First-principles data

[r²SCAN] orthorhombic InP4N7 (Pmn21): vibrational free energy (50 K) = 107 meV/atom, vibrational free energy (100 K) = 106 meV/atom, vibrational free energy (200 K) = 100 meV/atom, vibrational free energy (298 K) = 88 meV/atom, vibrational free energy (600 K) = 25 meV/atom, vibrational free energy (1000 K) = -107 meV/atom
[r²SCAN] TaFeGe (Pnma): highest mode slope = 2.8 cm-1/GPa, highest mode Gruneisen parameter = 1.63, least Gruneisen parameter of modes from 50 cm-1 = 0.4, bulk modulus = 184 GPa
[r2SCAN + spin-orbit coupling] rhombohedral AlZnPS (R3m), electrons: Seebeck coefficient at 300 K (doping 1e+18 per cm³) = -482 μV/K, Seebeck coefficient at 300 K (doping 1e+19 per cm³) = -287 μV/K, Seebeck coefficient at 300 K (doping 1e+20 per cm³) = -118 μV/K, Seebeck coefficient at 300 K (doping 1e+21 per cm³) = -33 μV/K
[r2SCAN+rVV10 and r2SCAN] monoclinic BaAsS3 (P21/c): electron Frohlich coupling = 3.70, electron polaron binding = 89 meV, hole Frohlich coupling = 3.13, hole polaron binding = 75 meV, hole polaron mass = 4.0 m_e, mean longitudinal polar phonon = 23 meV
[r²SCAN] tetragonal SnGeO4 (I41md), at 600 K: lattice thermal conductivity within one 100 nm grain (a) = 5.0 W/(m K), lattice thermal conductivity within one 100 nm grain (b) = 5.0 W/(m K), lattice thermal conductivity within one 100 nm grain (c) = 7.6 W/(m K)
[r2SCAN + spin-orbit coupling] beta-sodium bisulfate, electrons: Seebeck coefficient at 300 K (doping 1e+18 per cm³) = -417 μV/K, Seebeck coefficient at 300 K (doping 1e+19 per cm³) = -225 μV/K, Seebeck coefficient at 300 K (doping 1e+20 per cm³) = -74 μV/K
[r2SCAN + spin-orbit coupling] BiCuSCl2 (Cmcm) (remark: The undoped crystal's own electrons and holes change the coefficient by 10 μV/K or more up to 10¹⁹ per cm³ at 600 K and up to 10²⁰ at 900 K, and the second set's often at heavier doping and lower temperature too. Those values, of which some even have their sign reversed, hang on the gap, and on giving electrons and holes the same relaxation time. r2SCAN usually makes a gap too narrow. HSE06 gives these bands a gap of 1.26 eV): undoped Seebeck coefficient (a, 300 K) = -696 μV/K, undoped Seebeck coefficient (a, 600 K) = -410 μV/K, undoped Seebeck coefficient (a, 900 K) = -309 μV/K, undoped Seebeck coefficient (b, 300 K) = 610 μV/K, undoped Seebeck coefficient (b, 600 K) = 284 μV/K, undoped Seebeck coefficient (b, 900 K) = 162 μV/K
[r2SCAN + spin-orbit coupling] C16H14CdN6S4 (P-1), electrons (remark: The electrons are so heavy that they may hop rather than move in bands, which the calculation assumes): Seebeck coefficient at 300 K (doping 1e+18 per cm³) = -700 μV/K, Seebeck coefficient at 300 K (doping 1e+19 per cm³) = -502 μV/K, Seebeck coefficient at 300 K (doping 1e+20 per cm³) = -302 μV/K, Seebeck coefficient at 300 K (doping 1e+21 per cm³) = -89 μV/K
[r2SCAN+rVV10] Al2S3 (Cmc21) (remark: without LO-TO splitting): highest zone-center phonon = 517 cm-1
[r2SCAN+rVV10 and r2SCAN] monoclinic Si2Se3S (Cm): electron Frohlich coupling = 0.631, electron polaron binding = 36 meV, electron polaron mass = 0.88 m_e, hole Frohlich coupling = 0.762, hole polaron binding = 43 meV, hole polaron mass = 1.7 m_e
[HSE06 + spin-orbit coupling] monoclinic Pd2Ni2TiZrHfAs4 (Pm), electrons: Seebeck coefficient at 900 K (doping 1e+18 per cm³) = -8 μV/K, Seebeck coefficient at 900 K (doping 1e+19 per cm³) = -8 μV/K, Seebeck coefficient at 900 K (doping 1e+20 per cm³) = -17 μV/K, Seebeck coefficient at 900 K (doping 1e+21 per cm³) = -64 μV/K
[r2SCAN+U] monoclinic W3Ca2O8 (Cm) (remark: signs depend on the cell's orientation): piezoelectric stress coefficient (e31) = -0.04 C/m², piezoelectric stress coefficient (e32) = -0.03 C/m², piezoelectric stress coefficient (e33) = 0.46 C/m², piezoelectric stress coefficient (e35) = 0.37 C/m²
[r²SCAN] orthorhombic TbLiO2 (Pnma): electronic permittivity = 3.59, ionic permittivity = 11.1, refractive index = 1.89, birefringence = 0.114, reflectance below the gap = 0.095, electronic polarisability = 5.56 Å³ per formula unit
[r²SCAN] tetragonal CdMgS2 (P-4m2): largest longitudinal e = 0.35 C/m², largest longitudinal d = 6.2 pC/N, largest shear d = 11.4 pC/N, size of hydrostatic d = 0.0 pC/N, largest longitudinal g = 88.5 mV m/N, largest thickness coupling k2 = 1.8 %
[r²SCAN] monoclinic AgSrO2 (C2/m), at 300 K: frequency below which heat is carried (50%) = 57 cm-1, frequency below which heat is carried (90%) = 167 cm-1
[r²SCAN] melilite-type BeCa2Si2O7: rms displacement at 298 K (Ca, c) = 0.079 Å, rms displacement at 298 K (Ca, perpendicular to c) = 0.090 Å, rms displacement at 298 K (Be, c) = 0.082 Å, rms displacement at 298 K (Be, perpendicular to c) = 0.075 Å, rms displacement at 298 K (Si, c) = 0.062 Å, rms displacement at 298 K (Si, perpendicular to c) = 0.064 Å